Crystal, Space group, Case, Functional, Remark, Result, measured
Y₃O, #167, -, r²SCAN, with most of the surface rearranged, elongation of the equilibrium shape 1.1; flatness of the equilibrium shape 1; mean surface energy of the equilibrium shape 0.967 J/m²; formation energy of a 5 nm particle -1.336 eV per atom; sphericity of the equilibrium shape 0.94, -
BaHoAgTe₃ (1 3 0), #63, -, r²SCAN, -, surface energy 0.38 J/m2, -
TiAuGa₂ (1 1 1), #123, slab: large, RPBE, -, adsorption energy of CO by RPBE -1.231 eV, -
LiEu2Hg, P4/mmm, -, r2SCAN+rVV10, -, largest atomic moment 6.97 μB; magnetisation 0.00 T; size of the spin polarisation at Fermi level 0.00 %; lead of parallel spins over the best other order -26 meV per magnetic atom, -
YHf₂B₆, #191, face: (1 0 3), r²SCAN, -, mean surface energy of the equilibrium shape 2.798 J/m²; flatness of the equilibrium shape 1.09; elongation of the equilibrium shape 1; sphericity of the equilibrium shape 0.95; formation energy of a 5 nm particle -0.704 eV per atom, -
HfZr₄N₆, #63, -, GGA-PBEsol, -, bulk modulus 241 GPa, -
Tm2O2(CN2), P-3m1, -, r²SCAN, -, density 7.37 g/cm³; energy above competing phases -60 meV/atom, -
Ag2CdGeS4, Pc, -, r2SCAN+rVV10, -, density 4.84 g/cm³; energy above competing phases -11 meV/atom; cohesive energy 3.44 eV/atom, Ag2CdGeS4 (orthorhombic): density = 4.827 g/cm³ (calculated from X-ray cell)
CaCu₂S₂, #164, -, r2SCANh, -, calculated least direct gap 2.34 eV; density 4.48 g/cm³; energy above competing phases -2 meV/atom, -
3R-Ta2CS2, R-3m, -, r2SCAN+D4, -, bulk modulus 70 GPa, -
KTeF₅ (0 1 0), #57, -, r2SCAN+rVV10, -, surface energy 0.19 J/m2, -
Ag8Ta3Nb4SbO24, I4/mmm, -, HSE, -, magnetic moment 0.00 μB/atom, -
Cu₇S₄ (1 0 1), #62, -, r²SCAN, -, surface energy 0.30 J/m2, -
Ag₂GeTe₂S, #36, -, a fit to the RPA's screening (on r2SCAN's bands), -, inverse range of the screening 1.17 Å⁻¹, -
KAg7Cd4Si4S16, P1, -, r2SCANh, -, volume 22.8 Å³/atom, -
Y₅PS₄, #87, -, r2SCAN+rVV10, -, magnetic moment 0.00 μB/atom, -
Pb₃O₄, #135, Zn at an interstitial site, "r2SCAN, against HSE06's band edges", -, "defect's deepest level, from the nearer band edge 0.70 eV", -
Ta₄BeAl, #124, -, r2SCAN+rVV10, -, formation energy -0.23 eV/atom, -
HgZn4S5, R3m, -, HSE, -, calculated least direct gap 1.96 eV, -
TcBe16Sn15As32, P-4, (110) surface, r²SCAN, -, surface energy 0.83 J/m2, -
MnFe₆Ga₆, #71, -, r²SCAN, -, elongation of the equilibrium shape 1.045; flatness of the equilibrium shape 1.01; share of the equilibrium shape on its main form of face 24 %; mean surface energy of the equilibrium shape 1.72 J/m²; formation energy of a 5 nm particle 0.039 eV per atom; sphericity of the equilibrium shape 0.95, -
CrVO4-type VPO4, Cmcm, -, r2SCAN+U+rVV10, -, bulk modulus 123 GPa, -
ZnBeO₂, #33, -, a search for surface states (r2SCAN), may differ on a face or cut of like energy, calculated part of the gap that surface states fill 0.23 eV; calculated reach of filled surface states into the gap 0.23 eV; calculated reach of empty surface states into the gap 0.00 eV, -
HfNbO₄, #12, -, HSE, -, calculated band gap 1.40 eV, -
LiIn₅S₈, #111, -, "the study of doping limits (r2SCAN+rVV10, against HSE06's band edges)", -, p-type doping limit above the valence-band top 1.62 eV; n-type doping limit below the conduction-band bottom -0.039 eV, -
monoclinic Y₂MoO₆, -, -, r2SCAN+U, -, density 5.36 g/cm³; energy above competing phases -42 meV/atom, -
ScPd5Sn, P4/mmm, -, r²SCAN, -, calculated band gap 0.00 eV, -
La₂Pt₂In, #127, -, r²SCAN, -, magnetic moment 0.00 μB/atom, -
Lu₂ZrO₅, #15, -, r²SCAN, -, density 7.90 g/cm³; energy above competing phases 66 meV/atom; cohesive energy 7.33 eV/atom, -
CrTeSe₄, #10, -, r2SCAN+rVV10, -, "barrier to sliding 2.11 meV/Å²; barrier to sliding, at the harder gap if there are two 2.11 meV/Å²", -
ScSnO2, R-3m, neutral O vacancy, r2SCAN with the RPA's correction, -, energy of a vacancy of O with the RPA's correction 5.15 eV, -
Sr₄Ti₄O₁₁, #38, -, r²SCAN, -, formation energy -3.32 eV/atom, -